Computed values

HgC4N2H4Cl2 (C2/m), electron transport | HSE06 + spin-orbit coupling | Seebeck coefficient at 900 K and a carrier concentration of 1e+18 cm⁻³: -703 μV/K | Seebeck coefficient at 900 K and a carrier concentration of 1e+19 cm⁻³: -505 μV/K | Seebeck coefficient at 900 K and a carrier concentration of 1e+20 cm⁻³: -308 μV/K | Seebeck coefficient at 900 K and a carrier concentration of 1e+21 cm⁻³: -125 μV/K
ordered CuGaTe1.5S0.5 (C2), positive charge carriers (holes) | HSE06 + spin-orbit coupling | Seebeck coefficient at 900 K and a carrier concentration of 1e+18 cm⁻³: 634 μV/K | Seebeck coefficient at 900 K and a carrier concentration of 1e+19 cm⁻³: 438 μV/K | Seebeck coefficient at 900 K and a carrier concentration of 1e+20 cm⁻³: 250 μV/K | Seebeck coefficient at 900 K and a carrier concentration of 1e+21 cm⁻³: 110 μV/K
LaBiO4 (P21/c), electron transport | r2SCAN + spin-orbit coupling | Seebeck coefficient at 900 K and a carrier concentration of 1e+18 cm⁻³: -590 μV/K | Seebeck coefficient at 900 K and a carrier concentration of 1e+19 cm⁻³: -394 μV/K | Seebeck coefficient at 900 K and a carrier concentration of 1e+20 cm⁻³: -210 μV/K | Seebeck coefficient at 900 K and a carrier concentration of 1e+21 cm⁻³: -77 μV/K
Cu2HfTe3 (C2/m), positive charge carriers (holes) | r2SCAN + spin-orbit coupling (remark: The undoped crystal's own electrons and holes change the coefficient by 10 μV/K or more up to 10¹⁹ per cm³ at 300 K, up to 10¹⁹ at 600 K and up to 10²⁰ at 900 K, and the second set's often at heavier doping and lower temperature too. Those values, of which some even have their sign reversed, hang on the gap, and on giving electrons and holes the same relaxation time. r2SCAN usually makes a gap too narrow. HSE06 gives these bands a gap of 0.41 eV) | Seebeck coefficient at 900 K and a carrier concentration of 1e+18 cm⁻³: -5 μV/K | Seebeck coefficient at 900 K and a carrier concentration of 1e+19 cm⁻³: 15 μV/K | Seebeck coefficient at 900 K and a carrier concentration of 1e+20 cm⁻³: 115 μV/K | Seebeck coefficient at 900 K and a carrier concentration of 1e+21 cm⁻³: 78 μV/K
Na4B2O5 (C2/c), positive charge carriers (holes) | r2SCAN + spin-orbit coupling (remark: The holes are so heavy that they may hop rather than move in bands, which the calculation assumes) | Seebeck coefficient at 900 K and a carrier concentration of 1e+18 cm⁻³: 878 μV/K | Seebeck coefficient at 900 K and a carrier concentration of 1e+19 cm⁻³: 679 μV/K | Seebeck coefficient at 900 K and a carrier concentration of 1e+20 cm⁻³: 480 μV/K | Seebeck coefficient at 900 K and a carrier concentration of 1e+21 cm⁻³: 280 μV/K
TlCuHfSe3 (Cmcm), positive charge carriers (holes) | r2SCAN + spin-orbit coupling (remark: The undoped crystal's own electrons and holes change the coefficient by 10 μV/K or more up to 10¹⁸ per cm³ at 600 K and up to 10¹⁹ at 900 K, and the second set's often at heavier doping and lower temperature too. Those values hang on the gap, and on giving electrons and holes the same relaxation time. r2SCAN usually makes a gap too narrow. HSE06 gives these bands a gap of 1.19 eV) | Seebeck coefficient at 900 K and a carrier concentration of 1e+18 cm⁻³: 64 μV/K | Seebeck coefficient at 900 K and a carrier concentration of 1e+19 cm⁻³: 342 μV/K | Seebeck coefficient at 900 K and a carrier concentration of 1e+20 cm⁻³: 222 μV/K | Seebeck coefficient at 900 K and a carrier concentration of 1e+21 cm⁻³: 75 μV/K
ZnIn2TeS3 (P1), electrons | HSE06 + spin-orbit coupling | Seebeck coefficient at 900 K and a carrier concentration of 1e+18 cm⁻³: -438 μV/K | Seebeck coefficient at 900 K and a carrier concentration of 1e+19 cm⁻³: -247 μV/K | Seebeck coefficient at 900 K and a carrier concentration of 1e+20 cm⁻³: -100 μV/K
wurtz-stannite Cu2HgSiSe4, electron transport | HSE06 + spin-orbit coupling | Seebeck coefficient at 900 K and a carrier concentration of 1e+18 cm⁻³: -381 μV/K | Seebeck coefficient at 900 K and a carrier concentration of 1e+19 cm⁻³: -198 μV/K | Seebeck coefficient at 900 K and a carrier concentration of 1e+20 cm⁻³: -82 μV/K
monoclinic HfO2, electron transport | HSE06 + spin-orbit coupling | Seebeck coefficient at 900 K and a carrier concentration of 1e+18 cm⁻³: -724 μV/K | Seebeck coefficient at 900 K and a carrier concentration of 1e+19 cm⁻³: -526 μV/K | Seebeck coefficient at 900 K and a carrier concentration of 1e+20 cm⁻³: -330 μV/K | Seebeck coefficient at 900 K and a carrier concentration of 1e+21 cm⁻³: -154 μV/K
BaPd(SO4)2 (C2/m), electrons | HSE06 + spin-orbit coupling | Seebeck coefficient at 900 K and a carrier concentration of 1e+18 cm⁻³: -778 μV/K | Seebeck coefficient at 900 K and a carrier concentration of 1e+19 cm⁻³: -580 μV/K | Seebeck coefficient at 900 K and a carrier concentration of 1e+20 cm⁻³: -381 μV/K | Seebeck coefficient at 900 K and a carrier concentration of 1e+21 cm⁻³: -175 μV/K
stannite CuZn2GaSe4, positive charge carriers (holes) | HSE06 + spin-orbit coupling | Seebeck coefficient at 900 K and a carrier concentration of 1e+18 cm⁻³: 690 μV/K | Seebeck coefficient at 900 K and a carrier concentration of 1e+19 cm⁻³: 492 μV/K | Seebeck coefficient at 900 K and a carrier concentration of 1e+20 cm⁻³: 301 μV/K | Seebeck coefficient at 900 K and a carrier concentration of 1e+21 cm⁻³: 143 μV/K
BaLaAuTe2Se (Cmcm), electron transport | r2SCAN + spin-orbit coupling (remark: The undoped crystal's own electrons and holes change the coefficient by 10 μV/K or more up to 10¹⁸ per cm³ at 900 K, and the second set's often at heavier doping and lower temperature too. Those values hang on the gap, and on giving electrons and holes the same relaxation time. r2SCAN usually makes a gap too narrow. HSE06 gives these bands a gap of 1.31 eV) | Seebeck coefficient at 900 K and a carrier concentration of 1e+18 cm⁻³: -621 μV/K | Seebeck coefficient at 900 K and a carrier concentration of 1e+19 cm⁻³: -434 μV/K | Seebeck coefficient at 900 K and a carrier concentration of 1e+20 cm⁻³: -244 μV/K | Seebeck coefficient at 900 K and a carrier concentration of 1e+21 cm⁻³: -92 μV/K